Simulation summary

Task: estimate the transition-state theory on optB88-vdW//r²SCAN+rVV10 result for the reaction MoCl5 → MoCl4* + Cl* at a full inhibitor layer of phenylphosphonic acid (bound by PhPO3H2 → PC6H6O3* + ½ H2; 2.0 per nm²), less one molecule per cell, on Mo(110) (clean surface) (1.54 nm² cell, gas at 10 Pa) (remark: not checked against measurements; with estimated vibrations).
Answer: log10(r_fwd / s⁻¹) per site at 400 °C, reverse reaction neglected 4.1

Task: estimate the transition-state theory on r²SCAN+rVV10 result for the reaction Ru(tmm)(CO)3 → Ru(tmm)(CO)2* + CO* (Ru(tmm)(CO)3 = tricarbonyl(trimethylenemethane)ruthenium) at a full inhibitor layer of trimethoxy(propyl)silane (bound by Si(nPr)(OMe)3 → SiC6H15O3* + ½ H2; 1.4 per nm²) on Co(0001) (clean surface) (1.47 nm² cell, gas at 10 Pa) (remark: not checked against measurements; from a constrained structure, not a true saddle; the inhibitors move aside, over an unknown barrier; with estimated vibrations).
Answer: log10(r_fwd / s⁻¹) per site at 250 °C, reverse reaction neglected 4.2

Task: estimate the transition-state theory on r²SCAN+rVV10 result for the reaction Ru(dmbd)(CO)2* + H2 → RuH(dmbd)(CO)2* + H* (with that H on an atom that held the fragment) on amorphous MoO3 with 4.1 OH per nm² (a model of molybdenum's native oxide), carrying the product of Ru(dmbd)(CO)3 → Ru(dmbd)(CO)2* + CO (1.46 nm² cell, gas at 10 Pa) (remark: not checked against measurements; a structure isn't fully relaxed; from a constrained structure, not a true saddle; its electronic state is in doubt; one patch of a glass that a learned potential made; the adsorbed and transition states count from slightly different forms of the surface; the precursor's own reaction is doubtful; the reference surface relaxed to a lower form; with estimated vibrations).
Answer: log10(r_fwd / s⁻¹) per site at 250 °C, reverse reaction neglected -3.0

Task: estimate the transition-state theory on HSE06-D3(BJ)//r²SCAN+rVV10 result for the reaction Ru(EtCp)* + H2 → RuH(EtCp)* + H* (with that H on an atom that held the fragment) on amorphous SiO₂ with 4.1 OH per nm² after the reaction O-H* + Ru(EtCp)(NC4H4) → O-Ru(EtCp)* + pyrrole (1.45 nm² cell, gas at 10 Pa) (remark: not checked against measurements; no saddle was found; one patch of a glass that a learned potential made; the precursor's own reaction is doubtful; the slab has a lower form).
Answer: log10(r_fwd / s⁻¹) per site at 250 °C, reverse reaction neglected -2.2

Q: What does transition-state theory on optB88-vdW//r²SCAN+rVV10 give for the reaction [C5H7O2]* + HfCl4 → Cl* + [C5H7O2]HfCl3* at a full inhibitor layer of acetylacetone (enol) (bound by Hacac + OH* → C5H7O2* + H2O; 3.3 per nm²) on a-HfO₂ (6.7 OH/nm²) (1.19 nm² cell, gas at 10 Pa) (remark: not checked against measurements; from a constrained structure, not a true saddle; one patch of a glass that a learned potential made; the top may be a constrained point on the way into the layer; with estimated vibrations)?
A: The log10(r_fwd / s⁻¹) per site at 250 °C, reverse reaction neglected is 3.9.

Q: What does transition-state theory on rev-vdW-DF2//r²SCAN+rVV10 give for the reaction MoOCl(μ-O)* + H2 → MoHCl(OH)(μ-O)* on Si(100)-(2×1), with one H on each dimer atom, carrying the product of Si-H* + MoO2Cl2 → Si-MoO2Cl* + HCl (with one of its O inserted into a bond of the surface) (1.18 nm² cell, gas at 10 Pa) (remark: not checked against measurements; a barrierless path may exist; a spin crossing wasn't calculated; a structure isn't fully relaxed; its electronic state is in doubt; the path was followed in a higher electronic state; the precursor's own reaction is doubtful)?
A: The log10(r_fwd / s⁻¹) per site at 250 °C, reverse reaction neglected is -7.3.

Q: What does transition-state theory on rev-vdW-DF2//r²SCAN+rVV10 give for the reaction Mo(PhEt)2 → MoC8H10* + C8H10* (Mo(PhEt)2 = bis(ethylbenzene)molybdenum) on bare Cu(111) (1.48 nm² cell, gas at 10 Pa) (remark: this method missed its lab check on sticking probabilities; a structure isn't fully relaxed; crowded by its periodic images; the adsorbed molecule is an ion; the path was followed in a higher electronic state; the saddle may be that of another motion; with estimated vibrations)?
A: The log10(r_fwd / s⁻¹) per site at 250 °C, reverse reaction neglected is -3.2.

Q: What does transition-state theory on r²SCAN+rVV10 give for the reaction [C6H5S]* + MoCl5 → Cl* + [C6H5S]MoCl4* at a full inhibitor layer of benzenethiol (bound by PhSH → C6H5S* + ½ H2; 2.8 per nm²) on bare TiN(100) (1.78 nm² cell, gas at 10 Pa) (remark: not checked against measurements; from a constrained structure, not a true saddle; no saddle was found; with estimated vibrations)?
A: The log10(r_fwd / s⁻¹) per site at 400 °C, reverse reaction neglected is 4.1.